Calculated properties

[HSEsol] hexagonal gallium nitride, Cd_Ga–Sn_Ga pair, minimum-energy configuration at every charge state (remark: not checked against measurements): V_rel (q = 0) = 14.2 Å³, dE_f/dε for biaxial strain in the (001) plane, tension positive, q = 0 = -289 meV/%, rate of change of the formation energy with uniaxial-stress tensile strain along [100], q = 0, lowest value over orientations = -99 meV/%, highest slope of formation energy vs. tensile strain among defect orientations, uniaxial stress along [100], charge 0 = -95 meV/%
[HSE06] wurtzite AlN (space group P63mc), Y on Al's site next to Zn on Al's site, in its lowest form at each charge (remark: not checked against measurements): V_rel (q = 0) = 15.5 Å³, dE_f/dε for biaxial strain in the (001) plane, tension positive, q = 0 = -409 meV/%, rate of change of the formation energy with uniaxial-stress tensile strain along [100], q = 0, lowest value over orientations = -149 meV/%, highest slope of formation energy vs. tensile strain among defect orientations, uniaxial stress along [100], charge 0 = -138 meV/%
[r2SCAN] diamond cubic silicon, S_Si–Ni_i pair, minimum-energy configuration at every charge state: relaxation volume (charge state +2, electron reservoir at the VBM) = 7.1 Å³, charge-state +2 relaxation volume, Fermi level pinned to the conduction band edge = 1.4 Å³, minimum dE_f/dε over defect orientations for biaxial tensile strain in the (001) plane, q = +2, EF at the VBM = -67 meV/%, biaxial strain coefficient of the defect formation energy ((001) plane, tensile positive), highest value over all orientations, charge state +2, Fermi energy at the valence-band edge = -34 meV/%, rate of change of the formation energy with uniaxial-stress tensile strain along [110], q = +2, Fermi energy at the valence band edge, lowest value over orientations = -58 meV/%, strain coefficient of the formation energy (tension positive) for uniaxial loading along [110] with free lateral relaxation, most positive over orientations, charge +2, Fermi level at EV = -6 meV/%
[HSE06] corundum (alumina), C_Al–Mg_Al pair, minimum-energy configuration at every charge state (remark: not checked against measurements): relaxation volume (charge state +1, electron reservoir at the VBM) = 6.9 Å³, charge-state +1 relaxation volume, Fermi level pinned to the conduction band edge = 15.1 Å³
[DD-r2SCAN] 4H-silicon carbide (space group P63mc), As_Si–Ti_Si pair, minimum-energy configuration at every charge state (remark: the pair may not be bound; not checked against measurements): relaxation volume (charge state +1, electron reservoir at the VBM) = 7.1 Å³, charge-state +1 relaxation volume, Fermi level pinned to the conduction band edge = 7.6 Å³, biaxial strain coefficient of the formation energy ((001) plane, tensile strain positive) in charge state +1, Fermi energy at the valence-band maximum = -258 meV/%, rate of change of the formation energy with uniaxial-stress tensile strain along [100], q = +1, Fermi energy at the valence band edge, lowest value over orientations = -104 meV/%, strain coefficient of the formation energy (tension positive) for uniaxial loading along [100] with free lateral relaxation, most positive over orientations, charge +1, Fermi level at EV = -103 meV/%
[r2SCAN] α-quartz silica, Ga_Si–N_O pair, minimum-energy configuration at every charge state (remark: depends on the cell's size; not checked against measurements): relaxation volume (charge state +1, electron reservoir at the VBM) = 1.4 Å³, charge-state +1 relaxation volume, Fermi level pinned to the conduction band edge = 16.3 Å³
[r2SCAN] α-quartz germanium dioxide (space group P3121), Al_Ge–Al_Ge pair, minimum-energy configuration at every charge state (remark: not checked against measurements): relaxation volume (charge state -1, electron reservoir at the VBM) = 8.1 Å³, charge-state -1 relaxation volume, Fermi level pinned to the conduction band edge = 1.4 Å³
[DD-r2SCAN] monoclinic zirconia (space group P21/c), Cl_O–Si_Zr pair, minimum-energy configuration at every charge state (remark: not checked against measurements): relaxation volume (charge state +1, electron reservoir at the VBM) = 4.6 Å³, charge-state +1 relaxation volume, Fermi level pinned to the conduction band edge = 4.9 Å³, biaxial strain coefficient of the formation energy ((001) plane, tensile strain positive) in charge state +1, Fermi energy at the valence-band maximum = 160 meV/%, strain derivative of the defect formation energy under uniaxial tension along [100], charge state +1, Fermi level at the VBM = 24 meV/%
[r2SCAN] HfZrO4 (space group Pc), Y on Hf's site next to a vacancy of O, an ordered alloy, in its lowest form at each charge (remark: not checked against measurements): V_rel (q = 0) = 4.8 Å³
[r2SCAN] o-hafnium oxide (space group Pca21), C_O–Ta_Hf pair, minimum-energy configuration at every charge state (remark: not checked against measurements): relaxation volume (charge state -1, electron reservoir at the VBM) = 3.3 Å³, charge-state -1 relaxation volume, Fermi level pinned to the conduction band edge = 1.5 Å³, biaxial strain coefficient of the formation energy ((001) plane, tensile strain positive) in charge state -1, Fermi energy at the valence-band maximum = -40 meV/%, strain derivative of the defect formation energy under uniaxial tension along [100], charge state -1, Fermi level at the VBM = -1 meV/%